Relaxed structures from a DFT study of N on As's site at the As core of the perfect 60° dislocation in GaAs (F-43m)

They can include metastable forms and reference structures, such as a clean host or a free molecule. Learned potentials proposed many of the starting structures, and made any amorphous part.

The defect in the dipole's cell (As287Ga288N, charge -2), relaxed in r2SCAN:
576
Lattice="18.9511 -19.7375 -0.8986 22.6495 19.7375 0.508 0 0 16.0337" pbc="T T T"
As 24.819 -0.429 -0.233
As 23.01 -3.711 0.004
Ga 18.294 -2.885 -0.019
Ga 25.318 -2.87 0.004
Ga 23.181 -6.175 0.137
As 16.043 -3.752 0.057
As 20.643 -16.859 0.207
Ga 23.022 -16.031 0.203
As 23.189 -13.565 0.234
As 25.608 -10.285 0.229
Ga 20.927 -9.454 0.22
As 20.872 -6.993 0.16
As 27.959 -6.925 0.203
Ga 16.259 -6.188 0.218
As 30.345 -3.436 0.177
Ga 16.12 -16.03 0.266
As 16.273 -13.575 0.326
Ga 25.555 -12.776 0.253
Ga 18.577 -12.74 0.265
As 18.621 -10.284 0.266
Ga 27.954 -9.443 0.271
Ga 30.302 -5.986 0.281
Ga 14.062 -9.481 0.386
As 14.011 -7.062 0.4
Ga 11.639 -3.032 0.435
As 11.134 -0.657 0.357
As 11.759 -10.235 0.481
Ga 32.883 -2.735 0.499
Ga 9.488 -6.361 0.626
As 9.452 -3.986 0.619
As 7.169 -7.039 0.718
As 40.435 -0.431 0.662
As 33.523 -0.312 0.721
Ga 35.924 0.451 0.677
Ga 5.264 -2.861 0.822
As 36.462 2.88 0.834
Ga 34.427 7.085 0.947
Ga 8.162 0.253 1.012
Ga 1.2 0.445 1.047
Ga 32.131 3.975 1.009
As 5.728 -0.445 1.052
As 8.829 2.69 1.111
As 32.125 6.369 1.062
As 29.894 3.124 1.165
Ga 29.811 10.294 1.17
Ga 11.356 3.437 1.273
As 11.317 5.991 1.254
Ga 13.651 6.92 1.337
Ga 27.56 7.086 1.254
As 13.66 9.441 1.28
As 27.521 9.505 1.266
Ga 25.345 13.599 1.339
Ga 25.449 3.743 1.412
As 18.409 6.152 1.413
As 25.313 6.191 1.357
Ga 20.714 6.985 1.408
As 20.676 9.447 1.38
Ga 16.003 10.273 1.355
Ga 22.981 10.287 1.354
As 23.04 12.745 1.381
As 16.068 12.76 1.358
Ga 18.426 13.562 1.402
As 25.571 16.046 1.391
As 16.257 2.834 1.473
As 23.212 2.86 1.508
Ga 18.558 3.685 1.498
As 18.633 16.027 1.461
Ga 21.005 16.869 1.472
As 14.446 -0.54 1.553
As 21.358 -0.442 1.748
Ga 16.675 0.387 1.674
Ga 23.615 0.417 1.731
As 28.274 -0.353 1.773
As 19.493 -3.717 2.01
Ga 21.777 -2.885 1.974
Ga 30.281 0.892 2.023
As 26.602 -3.657 2.051
Ga 14.918 -2.928 2.071
Ga 28.954 -2.763 2.116
Ga 19.534 -16.024 2.221
Ga 22.039 -12.739 2.239
As 22.091 -10.273 2.227
Ga 24.425 -9.462 2.224
As 17.413 -7.008 2.224
As 24.389 -6.984 2.158
Ga 19.693 -6.17 2.155
Ga 26.717 -6.137 2.182
As 17.198 -16.878 2.258
As 19.707 -13.565 2.262
Ga 15.173 -12.726 2.345
As 29.121 -10.326 2.294
Ga 17.475 -9.455 2.272
As 31.48 -6.888 2.314
As 15.191 -10.293 2.376
Ga 12.868 -6.264 2.419
As 12.739 -3.853 2.418
Ga 10.634 -9.51 2.538
Ga 33.858 -6.117 2.458
As 34.03 -3.635 2.509
As 10.611 -7.114 2.607
Ga 36.464 -2.856 2.575
Ga 6.081 -6.21 2.749
Ga 8.47 -3.102 2.735
As 36.985 -0.422 2.673
Ga 39.358 0.424 2.675
As 6.172 -3.781 2.841
Ga 32.571 0.724 2.763
Ga 35.451 3.806 2.853
As 35.524 6.237 2.931
As 2.29 -0.414 3.037
As 33.165 3.088 2.98
As 9.054 -0.742 3.079
Ga 4.667 0.425 3.064
As 5.208 2.851 3.098
Ga 7.66 3.583 3.12
Ga 30.989 7.122 3.093
As 30.961 9.524 3.148
Ga 28.762 3.911 3.186
As 7.766 6.083 3.154
As 28.711 6.321 3.242
Ga 10.141 6.882 3.237
As 12.674 2.702 3.317
Ga 12.49 10.321 3.265
Ga 26.393 10.312 3.285
As 26.43 12.747 3.33
Ga 13.152 0.237 3.439
As 26.597 2.914 3.421
Ga 14.99 3.635 3.435
As 14.881 6.12 3.364
As 21.883 6.16 3.418
Ga 17.208 6.966 3.405
Ga 24.162 7.008 3.365
As 17.185 9.443 3.366
As 24.114 9.458 3.352
Ga 19.513 10.267 3.385
As 19.582 12.734 3.4
Ga 21.912 13.57 3.395
Ga 24.481 16.889 3.42
As 19.767 2.856 3.527
Ga 22.041 3.702 3.498
As 22.135 16.026 3.452
As 17.895 -0.447 3.723
Ga 20.156 0.408 3.714
Ga 27.045 0.494 3.728
As 24.817 -0.432 3.776
As 23 -3.712 4.01
Ga 18.325 -2.882 4.005
Ga 25.312 -2.873 4.01
Ga 23.178 -6.175 4.144
As 16.087 -3.752 4.097
As 20.648 -16.865 4.213
Ga 23.028 -16.038 4.21
As 23.191 -13.571 4.24
As 25.61 -10.297 4.235
Ga 20.923 -9.453 4.227
As 20.869 -6.992 4.167
As 27.959 -6.928 4.211
Ga 16.264 -6.191 4.232
As 30.344 -3.438 4.184
Ga 16.117 -16.028 4.274
As 16.269 -13.574 4.335
Ga 25.561 -12.793 4.259
Ga 18.573 -12.737 4.272
As 18.616 -10.281 4.273
Ga 27.954 -9.447 4.28
Ga 30.301 -5.987 4.289
Ga 14.062 -9.477 4.398
As 14.009 -7.055 4.405
Ga 11.636 -3.021 4.443
As 11.137 -0.647 4.386
As 11.777 -10.278 4.522
Ga 32.881 -2.732 4.506
Ga 9.472 -6.361 4.637
As 7.162 -7.047 4.735
As 9.459 -3.982 4.743
As 40.445 -0.432 4.666
As 33.52 -0.308 4.73
Ga 35.92 0.46 4.684
As 36.455 2.892 4.842
Ga 5.189 -2.857 4.88
Ga 32.129 3.97 5.019
Ga 34.436 7.053 4.971
As 5.719 -0.446 5.077
Ga 8.142 0.315 5.072
Ga 1.211 0.436 5.051
As 8.826 2.725 5.141
As 32.125 6.363 5.073
As 29.893 3.117 5.175
Ga 29.812 10.284 5.177
Ga 11.36 3.443 5.286
As 11.318 5.994 5.263
Ga 13.652 6.922 5.346
Ga 27.558 7.083 5.263
As 13.661 9.443 5.29
As 27.52 9.502 5.274
Ga 25.448 3.741 5.421
As 18.406 6.15 5.423
As 25.312 6.189 5.366
Ga 20.712 6.982 5.418
As 20.672 9.444 5.39
Ga 16.006 10.273 5.363
Ga 22.975 10.284 5.365
As 23.035 12.741 5.392
As 16.072 12.761 5.366
Ga 18.432 13.563 5.408
Ga 25.339 13.592 5.352
As 25.523 16.042 5.427
As 16.253 2.832 5.481
As 23.211 2.859 5.517
Ga 18.555 3.683 5.508
As 18.651 16.027 5.466
Ga 21.033 16.866 5.476
As 14.443 -0.545 5.562
Ga 16.672 0.385 5.682
Ga 23.615 0.417 5.74
As 21.357 -0.443 5.758
As 28.273 -0.356 5.781
As 19.502 -3.717 6.037
Ga 21.783 -2.885 5.991
Ga 30.281 0.887 6.037
As 26.601 -3.658 6.057
Ga 14.918 -2.931 6.091
Ga 28.953 -2.765 6.123
Ga 19.535 -16.025 6.224
Ga 22.039 -12.74 6.244
As 22.091 -10.274 6.231
Ga 24.425 -9.463 6.227
As 17.415 -7.01 6.237
As 24.388 -6.986 6.163
Ga 19.695 -6.171 6.165
Ga 26.716 -6.138 6.189
As 17.2 -16.879 6.262
As 19.707 -13.565 6.266
As 29.121 -10.329 6.304
Ga 17.476 -9.456 6.285
As 31.481 -6.889 6.322
Ga 15.172 -12.724 6.355
As 15.191 -10.29 6.388
Ga 12.866 -6.26 6.427
As 12.733 -3.849 6.431
Ga 33.859 -6.117 6.465
As 34.032 -3.636 6.512
Ga 10.634 -9.508 6.555
As 10.609 -7.111 6.616
Ga 36.466 -2.856 6.574
As 36.987 -0.422 6.674
Ga 39.362 0.423 6.679
Ga 6.08 -6.212 6.769
Ga 8.468 -3.101 6.841
Ga 32.571 0.724 6.776
As 6.17 -3.782 6.865
Ga 35.451 3.804 6.874
As 33.163 3.088 6.992
As 35.525 6.233 6.964
As 9.057 -0.739 7.106
As 2.283 -0.415 7.054
Ga 4.657 0.426 7.082
As 5.205 2.851 7.114
Ga 30.99 7.121 7.102
Ga 7.657 3.584 7.155
Ga 28.763 3.911 7.194
As 7.766 6.083 7.175
As 28.712 6.321 7.25
As 30.962 9.523 7.159
As 12.669 2.697 7.33
Ga 10.142 6.878 7.25
Ga 12.49 10.319 7.275
Ga 26.392 10.311 7.295
As 26.43 12.745 7.342
Ga 13.141 0.23 7.445
As 26.598 2.914 7.43
Ga 14.986 3.631 7.445
As 14.879 6.116 7.373
As 21.882 6.158 7.427
Ga 17.206 6.964 7.414
Ga 24.161 7.007 7.375
As 17.183 9.441 7.376
As 24.113 9.457 7.361
Ga 19.511 10.266 7.396
As 19.58 12.732 7.41
Ga 21.909 13.568 7.408
As 19.764 2.853 7.536
Ga 22.039 3.699 7.507
As 22.132 16.025 7.478
Ga 24.476 16.888 7.466
As 17.89 -0.449 7.733
Ga 20.152 0.405 7.724
Ga 27.046 0.495 7.736
As 24.818 -0.432 7.784
As 23.01 -3.713 8.02
Ga 18.309 -2.884 8.024
Ga 25.319 -2.872 8.02
As 16.063 -3.752 8.128
As 20.644 -16.859 8.222
Ga 23.023 -16.032 8.22
As 23.189 -13.565 8.248
As 25.607 -10.286 8.243
Ga 20.926 -9.455 8.235
As 20.872 -6.994 8.176
As 27.959 -6.925 8.218
Ga 16.262 -6.189 8.243
Ga 23.181 -6.176 8.152
As 30.345 -3.437 8.192
Ga 16.121 -16.03 8.281
As 16.273 -13.576 8.342
Ga 25.555 -12.777 8.266
Ga 18.577 -12.74 8.279
As 18.621 -10.285 8.28
Ga 27.954 -9.444 8.287
Ga 30.302 -5.986 8.297
Ga 14.059 -9.473 8.408
As 14.009 -7.053 8.411
As 11.139 -0.652 8.415
Ga 11.627 -3.034 8.47
Ga 32.884 -2.735 8.512
As 11.764 -10.241 8.559
As 7.171 -7.042 8.75
Ga 9.486 -6.348 8.653
As 40.437 -0.432 8.675
As 33.524 -0.312 8.737
Ga 35.925 0.45 8.691
As 9.449 -3.975 8.856
Ga 5.251 -2.867 8.929
As 36.462 2.878 8.85
Ga 32.131 3.976 9.03
Ga 34.429 7.081 8.994
As 5.71 -0.446 9.096
Ga 8.133 0.264 9.109
Ga 1.201 0.443 9.062
As 32.125 6.37 9.085
As 8.82 2.688 9.171
As 29.894 3.126 9.187
Ga 29.813 10.292 9.183
Ga 11.351 3.419 9.305
As 11.315 5.979 9.276
Ga 27.56 7.085 9.27
As 13.658 9.437 9.298
As 27.522 9.504 9.283
Ga 25.449 3.743 9.429
As 18.405 6.146 9.431
As 25.314 6.19 9.375
Ga 13.647 6.913 9.356
Ga 20.711 6.981 9.427
As 20.673 9.444 9.4
Ga 16.002 10.27 9.372
Ga 22.978 10.284 9.375
As 23.036 12.742 9.402
As 16.068 12.758 9.374
Ga 18.426 13.561 9.416
Ga 25.341 13.596 9.364
As 16.248 2.824 9.491
As 23.212 2.86 9.525
Ga 18.551 3.679 9.517
As 18.634 16.026 9.473
As 25.563 16.043 9.461
Ga 21.007 16.868 9.483
As 14.429 -0.552 9.574
Ga 16.663 0.376 9.692
Ga 23.617 0.418 9.747
As 21.361 -0.444 9.765
As 28.275 -0.352 9.79
As 19.509 -3.719 10.041
Ga 21.789 -2.885 9.997
Ga 30.282 0.893 10.042
As 26.605 -3.656 10.067
Ga 14.872 -2.932 10.125
Ga 28.956 -2.762 10.132
Ga 19.533 -16.023 10.235
As 22.092 -10.272 10.241
Ga 24.425 -9.459 10.238
As 17.418 -7.014 10.244
As 24.39 -6.983 10.173
Ga 19.696 -6.173 10.173
Ga 26.718 -6.135 10.198
As 17.199 -16.879 10.272
As 19.708 -13.564 10.276
Ga 22.039 -12.737 10.254
As 29.121 -10.325 10.31
Ga 17.481 -9.46 10.291
As 31.48 -6.889 10.33
Ga 15.176 -12.726 10.362
As 15.196 -10.292 10.392
Ga 12.861 -6.251 10.424
Ga 33.857 -6.118 10.474
As 12.672 -3.85 10.492
As 34.028 -3.637 10.522
Ga 10.617 -9.439 10.597
Ga 36.46 -2.858 10.586
As 10.584 -7.021 10.681
As 36.985 -0.425 10.686
Ga 39.358 0.423 10.688
Ga 6.067 -6.221 10.782
Ga 32.572 0.722 10.781
As 6.229 -3.804 10.928
Ga 35.455 3.796 10.876
As 33.166 3.085 10.999
As 35.532 6.223 10.962
Ga 8.575 -3.23 11.099
As 2.272 -0.412 11.061
Ga 4.646 0.434 11.098
As 5.201 2.859 11.121
Ga 30.994 7.134 11.114
As 9.016 -0.81 11.165
Ga 7.649 3.606 11.153
Ga 28.764 3.921 11.205
As 7.761 6.098 11.176
As 30.967 9.54 11.167
As 12.652 2.653 11.348
As 28.716 6.333 11.26
Ga 10.141 6.883 11.254
Ga 12.49 10.32 11.282
Ga 26.396 10.31 11.305
As 26.601 2.921 11.439
As 14.871 6.098 11.381
As 21.884 6.159 11.436
Ga 17.199 6.954 11.422
Ga 24.163 7.009 11.384
As 17.179 9.434 11.384
As 24.117 9.457 11.372
Ga 19.506 10.261 11.403
As 19.574 12.729 11.417
As 26.422 12.741 11.353
Ga 21.902 13.567 11.414
Ga 13.118 0.172 11.474
As 19.767 2.854 11.543
Ga 14.972 3.606 11.456
Ga 22.042 3.701 11.515
As 22.109 16.025 11.477
Ga 24.443 16.892 11.455
As 17.896 -0.45 11.738
Ga 20.157 0.407 11.729
Ga 27.048 0.499 11.745
As 24.82 -0.429 11.793
As 23.011 -3.71 12.03
Ga 18.322 -2.883 12.023
Ga 25.32 -2.869 12.029
As 16.084 -3.762 12.112
As 20.643 -16.859 12.231
Ga 23.021 -16.028 12.229
Ga 20.927 -9.454 12.245
As 20.873 -6.994 12.185
As 27.959 -6.925 12.227
Ga 16.261 -6.2 12.248
Ga 23.182 -6.174 12.162
As 30.345 -3.436 12.202
Ga 16.12 -16.03 12.29
As 23.188 -13.563 12.258
Ga 25.555 -12.776 12.276
Ga 18.578 -12.739 12.289
As 18.622 -10.284 12.29
As 25.608 -10.285 12.252
Ga 27.954 -9.443 12.296
Ga 30.302 -5.986 12.305
As 16.275 -13.576 12.351
Ga 14.068 -9.472 12.412
As 14.004 -7.054 12.414
As 11.099 -0.737 12.43
As 11.78 -10.267 12.539
Ga 11.338 -3.169 12.512
Ga 32.882 -2.734 12.523
Ga 9.486 -5.951 12.664
N 9.488 -3.961 12.715
As 40.434 -0.432 12.685
As 33.522 -0.311 12.746
Ga 35.923 0.451 12.701
As 7.243 -6.949 12.751
Ga 5.159 -2.868 12.905
As 36.462 2.88 12.859
Ga 32.131 3.972 13.035
Ga 34.435 7.06 12.987
As 5.702 -0.449 13.098
Ga 8.126 0.336 13.109
Ga 1.198 0.444 13.071
As 32.127 6.365 13.09
As 8.82 2.738 13.162
As 29.895 3.122 13.192
Ga 29.867 10.359 13.193
Ga 11.355 3.44 13.307
As 11.316 5.992 13.28
Ga 27.579 7.121 13.28
As 13.659 9.44 13.305
As 27.563 9.551 13.29
Ga 25.457 3.758 13.438
As 18.405 6.146 13.439
As 25.33 6.211 13.382
Ga 13.65 6.918 13.361
Ga 20.71 6.981 13.434
As 20.67 9.443 13.407
Ga 16.003 10.27 13.379
Ga 22.974 10.283 13.382
As 23.027 12.739 13.41
As 16.067 12.759 13.382
Ga 18.426 13.561 13.425
Ga 25.329 13.591 13.372
As 25.499 16.041 13.449
As 16.253 2.825 13.498
As 23.219 2.869 13.533
Ga 18.554 3.68 13.523
As 18.633 16.025 13.483
Ga 21.006 16.868 13.494
As 14.442 -0.544 13.575
Ga 16.675 0.379 13.696
As 21.363 -0.438 13.773
As 28.275 -0.353 13.799
Ga 23.62 0.424 13.756
As 19.508 -3.717 14.047
Ga 21.788 -2.881 14.006
As 26.604 -3.656 14.076
Ga 14.852 -2.936 14.057
Ga 28.955 -2.763 14.142
Ga 30.282 0.89 14.052
Ga 19.534 -16.023 14.245
Ga 24.425 -9.459 14.248
As 24.39 -6.983 14.182
Ga 19.696 -6.171 14.181
Ga 26.718 -6.135 14.207
As 17.199 -16.879 14.281
As 19.708 -13.564 14.286
Ga 22.039 -12.737 14.264
As 22.092 -10.272 14.251
As 29.121 -10.324 14.319
Ga 17.481 -9.459 14.301
As 17.418 -7.013 14.252
As 31.48 -6.888 14.339
Ga 15.176 -12.726 14.37
As 15.196 -10.291 14.401
As 12.666 -3.883 14.412
Ga 10.608 -9.442 14.524
Ga 12.869 -6.283 14.451
Ga 33.857 -6.118 14.482
As 34.028 -3.636 14.531
Ga 8.654 -3.255 14.461
As 10.574 -7.021 14.571
Ga 36.46 -2.858 14.596
As 36.985 -0.425 14.695
Ga 39.358 0.423 14.699
Ga 6.081 -6.197 14.764
As 6.284 -3.779 14.806
Ga 32.572 0.723 14.79
Ga 35.454 3.797 14.885
As 9.083 -0.837 15.041
As 33.166 3.086 15.007
As 35.531 6.225 14.968
As 2.269 -0.411 15.07
Ga 4.643 0.434 15.093
As 5.2 2.859 15.128
Ga 30.993 7.131 15.116
Ga 7.65 3.608 15.163
Ga 28.764 3.919 15.209
As 7.761 6.1 15.187
As 30.962 9.535 15.176
As 12.676 2.698 15.344
As 28.715 6.331 15.266
Ga 10.14 6.884 15.264
Ga 12.49 10.321 15.29
Ga 26.402 10.318 15.307
As 26.6 2.92 15.446
As 14.88 6.117 15.389
As 21.886 6.161 15.442
Ga 17.207 6.965 15.43
Ga 24.165 7.012 15.389
As 17.182 9.441 15.392
As 24.121 9.462 15.375
Ga 19.51 10.266 15.411
As 19.575 12.732 15.427
As 26.435 12.751 15.354
Ga 21.902 13.568 15.424
Ga 13.153 0.232 15.463
Ga 14.991 3.633 15.461
Ga 22.042 3.703 15.522
As 22.106 16.026 15.49
Ga 24.439 16.894 15.47
As 19.768 2.855 15.551
As 17.893 -0.447 15.747
Ga 20.156 0.407 15.738
Ga 27.047 0.499 15.753
